Simulation summary

4H-carborundum [P6₃mc], N dopant on a C site complexed with an O dopant on a C site, 4H polytype, charge +1, on the C site with 4 Si at 1.89 Å, atom: Si with 1 O at 1.83 Å, 2 C at 1.87 Å and 1 Si at 2.41 Å, 1.8 Å from the defect by r2SCAN ΔSCF (remark: such values missed their lab check; the frozen core may make Si's shifts 10 to 20% too large) => Si 2p core-level shift relative to the same site in the perfect crystal 0.94 eV, Si 2p BE shift referenced to the mean over Si sites in the pristine host 0.96 eV, initial-state component of the silicon 2p XPS chemical shift, referenced to the same crystallographic site in the defect-free host 1.16 eV, final-state contribution to the Si 2p core-level shift relative to the same site in the perfect crystal -0.22 eV
wurtzite-phase ZnO(0001) ALD starting surface with 5.6 bridging hydroxyls (OH) per nm², reaction O-H* + SnBr4 → O-SnBr3* + HBr (first ligand exchange), in-plane supercell area 1.08 nm² by r2SCAN+rVV10 (remark: the polar slab has an unscreened field) => interatomic distance of the newly created Sn-O bond in the reaction product 1.90 Å
SnO₂ (P42/mnm) doped on the Sn site at an atomic ratio P/(P+Sn) of 4.17% (1.1×10²¹ cm⁻³), non-SOC calculation, ordered array of neutral impurities, host at its undoped r2SCAN lattice constants by LAK on r2SCAN geometries (remark: the same calculation in HSE06 missed its lab check) => c-axis optical effective mass of the undoped host at the same electron density in the rigid-band approximation 0.358 m_e, optical effective mass normal to c of the undoped host at the same electron density in the rigid-band approximation 0.439 m_e
scission of the Si-N bond of SiF₃-NH₂ (a Si3N4 model cluster) by HF₂⁻ in aqueous solution, etchant conc. 1 M, 3 added explicit waters, 2nd alternate to the lowest path located, associative type by ωB97M-V/C-PCM//B3LYP-D4 (remark: this method missed its lab check; rough, as a constrained structure stands in for a saddle; ωB97M-V's Si-N barriers are far below those from measured etch rates) => maximum Gibbs energy rise from the reactants or any minimum to a later transition state at 25 °C 56.5 kJ mol⁻¹